| compound | system | theory | remark | result |
|---|---|---|---|---|
| amorphous HfO2 with 6.7 OH per nm² | H2O adsorbed on a full inhibitor layer of ethanethiol (bound by EtSH + OH* → C2H5S* + H2O; 3.3 per nm²), 1.19 nm² cell | transition-state theory on rev-vdW-DF2//r²SCAN+rVV10 | r2SCAN+rVV10 missed its lab check on layers' densities and losses; one patch of a glass that a learned potential made; the reference surface relaxed to a lower form | Arrhenius activation energy of molecular desorption (250 °C) 0.45 eV; log10 of the rate constant of molecular desorption in s⁻¹ (150 °C) 10.6; log10 of the rate constant of molecular desorption in s⁻¹ (250 °C) 11.6; log10 of the rate constant of molecular desorption in s⁻¹ (350 °C) 12.3; log10 of the rate constant of molecular desorption in s⁻¹ (450 °C) 12.8 |
| bare TiN(100) slab | trimethylindium adsorbed on a full inhibitor layer of aniline (bound by aniline → C6H6N* + ½ H2; 4.5 per nm²), less one molecule per cell,, 1.78 nm² supercell | r²SCAN+rVV10 | not checked against measurements | molecular adsorption energy (negative if bound) -1.02 eV |
| clean W(110) | tricarbonyl(cycloheptatriene)molybdenum adsorbed on a full inhibitor layer of pyridine (bound by pyridine → C5H4N* + ½ H2; 4.7 per nm²), less one molecule per cell,, 1.48 nm² supercell | rev-vdW-DF2//r²SCAN+rVV10 | not checked against measurements | molecular adsorption energy (negative if bound) -0.94 eV |
| clean Ru(0001) | reaction [C8H19O3P]* + Ru(tmm)(CO)3 → [C8H19O3P]Ru(tmm)(CO)2* + CO (Ru(tmm)(CO)3 = tricarbonyl(trimethylenemethane)ruthenium) at a full inhibitor layer of octylphosphonic acid (bound by OctPO3H2 → PC8H18O3* + ½ H2; 5.7 per nm²), 1.57 nm² surface unit cell, gas-phase pressure of 10 Pa | transition-state theory on rev-vdW-DF2//r²SCAN+rVV10 | not checked against measurements; a structure isn't fully relaxed; an inhibitor lifts off the surface, over an unknown barrier; from a constrained structure, not a true saddle; the final products' energy is unknown; with estimated vibrations | log10 of the net rate per site in s⁻¹, ignoring competing reactions (150 °C) -40.7; log10 of the net rate per site in s⁻¹, ignoring competing reactions (250 °C) -33.1; log10 of the net rate per site in s⁻¹, ignoring competing reactions (350 °C) -28.0 |
| Mo(110), with half a layer of O in threefold hollows (2×1) | reaction MoO2Cl2 → MoO2Cl* + Cl* at a full inhibitor layer of (dimethylamino)trimethylsilane (bound by SiMe3(NMe2) → SiC3H9* + C2H6N*; 1.1 per nm²), less one molecule per cell,, 1.82 nm² cell | r²SCAN+rVV10 | an unconfirmed saddle | reacting Mo-Cl distance at the transition state (shorter of two) 2.55 Å; reacting Mo-Cl distance at the transition state (longer of two) 2.60 Å; reacting Mo-Mo distance at the transition state 2.86 Å |
| hydroxylated SiO₂(101) in the α-cristobalite phase with 4.9 single (Q³) silanol sites per nm² | reaction Mo(CO)6 → Mo(CO)5* + CO, 1.63 nm² surface unit cell, gas-phase pressure of 10 Pa | transition-state theory on HSE06-D3(BJ)//r²SCAN+rVV10 | r2SCAN+rVV10 missed its lab check on sticking probabilities | Arrhenius activation energy of the reaction from the adsorbed state (250 °C) 1.32 eV; log10 of the rate constant of the reaction from the adsorbed state in s⁻¹ (250 °C) 0.2; log10 of the reverse rate constant in s⁻¹ (250 °C) 5.8; log10 of the reaction probability per collision (250 °C) -11.6 |
| bare Cu(111) | reaction C8H18O3P* + H2 → OctPO3H2 + H* at a full inhibitor layer of octylphosphonic acid (bound by OctPO3H2 → PC8H18O3* + ½ H2; 5.4 per nm²), 1.48 nm² cell, gas at 10 Pa | transition-state theory on rev-vdW-DF2//r²SCAN+rVV10 | r2SCAN+rVV10 missed its lab check on layers' densities and losses; a higher saddle may lie on the way; other bonds change too | log10 of the net rate per site in s⁻¹, ignoring competing reactions (150 °C) -9.0; log10 of the net rate per site in s⁻¹, ignoring competing reactions (250 °C) -6.8; log10 of the net rate per site in s⁻¹, ignoring competing reactions (350 °C) -5.3; log10 of the net rate per site in s⁻¹, ignoring competing reactions (450 °C) -4.2 |
| a-Si₃N₄ with an areal density of 4.3 per nm² for NH₂ and 4.3 per nm² for NH | reaction [C6H5O]* + Ru(EtCp)2 → EtCp* + [C6H5O]Ru(EtCp) (Ru(EtCp)2 = bis(ethylcyclopentadienyl)ruthenium) at a full inhibitor layer of phenol (bound by phenol → C6H5O* + H*; 1.7 per nm²), 1.16 nm² supercell | optB88-vdW//r²SCAN+rVV10 | not checked against measurements; from a constrained structure, not a true saddle; its edge-sharing tetrahedra may be unusually reactive; one patch of a glass that a learned potential made; the slab has a lower form | transition-state energy (relative to the separated reactants) 4.16 eV; activation barrier (from the adsorbed state) 5.48 eV |
| distorted cubic TaN(100), bare | reaction Hf(NEtMe)4 → Hf(NEtMe)3* + NEtMe* (Hf(NEtMe)4 = tetrakis(ethylmethylamido)hafnium), 1.54 nm² supercell | RPBE//r²SCAN+rVV10 | not checked against measurements; a structure isn't fully relaxed; its electronic state is in doubt; the ideal slab's distortion is peculiar to this cell | reaction energy (from the separated reactants to the adsorbed products) -0.13 eV |